When tetragonal Zr2FeZn in No. 123 is calculated with r2SCAN, the product of resistivity and electron mean free path along the least favourable axis is 18.0 ×10⁻¹⁶ Ω m² and the degree of spin polarization of the current is 53 %.
We ran r2SCAN on Zr8FeRh3 in C222 and found that its product of resistivity and electron mean free path along the least favourable axis is 18.5 ×10⁻¹⁶ Ω m² and its degree of spin polarization of the current is 20 %.
When tetragonal CaIr2Ga2 in No. 139 is calculated with r2SCAN, the product of resistivity and electron mean free path along the least favourable axis is 18.9 ×10⁻¹⁶ Ω m².
We ran r2SCAN on orthorhombic Sr6InSi2 in No. 71 and found that its product of resistivity and electron mean free path along the least favourable axis is 142 ×10⁻¹⁶ Ω m² and its degree of spin polarization of the current is -36 %.
When LaSc4In5 in P4/mmm is calculated with r2SCAN, the product of resistivity and electron mean free path along the least favourable axis is 73.2 ×10⁻¹⁶ Ω m².
When ScCo2GeC in Cmcm is calculated with r2SCAN, the product of resistivity and electron mean free path along the least favourable axis is 28.0 ×10⁻¹⁶ Ω m².
We ran r2SCAN on hexagonal Ca3InO in No. 194 and found that its product of resistivity and electron mean free path along the least favourable axis is 51.8 ×10⁻¹⁶ Ω m² and its degree of spin polarization of the current is -60 %.
When hexagonal Zr6NiGa2 in No. 189 is calculated with r2SCAN, the product of resistivity and electron mean free path along the least favourable axis is 24.6 ×10⁻¹⁶ Ω m² and the degree of spin polarization of the current is 9 %.
We ran r2SCAN+rVV10 on Cu2Se in C2/m and found that its product of resistivity and electron mean free path along the least favourable axis is 129 ×10⁻¹⁶ Ω m².
We ran r2SCAN on monoclinic MgPd8Au2 in No. 12 and found that its product of resistivity and electron mean free path along the least favourable axis is 14.3 ×10⁻¹⁶ Ω m² and its degree of spin polarization of the current is 19 %.
We ran r2SCAN on Zr4PN3 in P63/mmc and found that its product of resistivity and electron mean free path along the least favourable axis is 33.9 ×10⁻¹⁶ Ω m².
We ran r2SCAN on monoclinic Ni8RhPt2 in No. 12 and found that its product of resistivity and electron mean free path along the least favourable axis is 9.03 ×10⁻¹⁶ Ω m² and its degree of spin polarization of the current is 29 %.
We ran r2SCAN on orthorhombic Sr3Pd6Sb5 in No. 59 and found that its product of resistivity and electron mean free path along the least favourable axis is 74.6 ×10⁻¹⁶ Ω m².
We ran r2SCAN on MgHfZnSn in Pmmm and found that its product of resistivity and electron mean free path along the least favourable axis is 16.5 ×10⁻¹⁶ Ω m².
We ran r2SCAN on orthorhombic TaVB3 in No. 63 and found that its product of resistivity and electron mean free path along the least favourable axis is 13.7 ×10⁻¹⁶ Ω m².
We ran r2SCAN on Ca6Pd2Sn in Immm and found that its product of resistivity and electron mean free path along the least favourable axis is 64.4 ×10⁻¹⁶ Ω m².
We ran r2SCAN on monoclinic Hf2W3Si4 in No. 14 and found that its product of resistivity and electron mean free path along the least favourable axis is 20.5 ×10⁻¹⁶ Ω m².
When tetragonal La2YRh4As3 in No. 115 is calculated with r2SCAN, the product of resistivity and electron mean free path along the least favourable axis is 80.5 ×10⁻¹⁶ Ω m².
When Mg2Hf4Zr in Cmmm is calculated with r2SCAN, the product of resistivity and electron mean free path along the least favourable axis is 33.1 ×10⁻¹⁶ Ω m².
When rhombohedral BaPdPtAl in No. 160 is calculated with r2SCAN, the product of resistivity and electron mean free path along the least favourable axis is 34.6 ×10⁻¹⁶ Ω m².
When trigonal Ti3TaAl2 in No. 164 is calculated with r2SCAN, the product of resistivity and electron mean free path along the least favourable axis is 17.4 ×10⁻¹⁶ Ω m².
We ran r2SCAN on orthorhombic YNiGe2 in No. 71 and found that its product of resistivity and electron mean free path along the least favourable axis is 29.0 ×10⁻¹⁶ Ω m².
When orthorhombic BaPd2Ga3 in No. 63 is calculated with r2SCAN, the product of resistivity and electron mean free path along the least favourable axis is 25.7 ×10⁻¹⁶ Ω m².
We ran r2SCAN on tetragonal Sr2Pd3Sn4Ge in No. 115 and found that its product of resistivity and electron mean free path along the least favourable axis is 60.5 ×10⁻¹⁶ Ω m².
We ran r2SCAN on orthorhombic VWMo4 in No. 65 and found that its product of resistivity and electron mean free path along the least favourable axis is 8.72 ×10⁻¹⁶ Ω m².
When Ba2Pt2Sb in C2/c is calculated with r2SCAN+rVV10, the product of resistivity and electron mean free path along the least favourable axis is 48.5 ×10⁻¹⁶ Ω m².
When tetragonal NbRhPtCu in No. 119 is calculated with r2SCAN, the product of resistivity and electron mean free path along the least favourable axis is 14.2 ×10⁻¹⁶ Ω m².
We ran r2SCAN on tetragonal BaAg2BSe4 in No. 121 and found that its product of resistivity and electron mean free path along the least favourable axis is 33.4 ×10⁻¹⁶ Ω m².
We ran r2SCAN on monoclinic La2ScGa in No. 11 and found that its product of resistivity and electron mean free path along the least favourable axis is 59.0 ×10⁻¹⁶ Ω m².
We ran r2SCAN on monoclinic Ti4Mo2C3As3 in No. 15 and found that its product of resistivity and electron mean free path along the least favourable axis is 31.8 ×10⁻¹⁶ Ω m².
We ran r2SCAN+rVV10 on monoclinic AgTi2Te4 in No. 10 and found that its product of resistivity and electron mean free path along the least favourable axis is 394 ×10⁻¹⁶ Ω m².
We ran r2SCAN+rVV10 on orthorhombic La3Sb2Se in No. 71 and found that its product of resistivity and electron mean free path along the least favourable axis is 30.6 ×10⁻¹⁶ Ω m².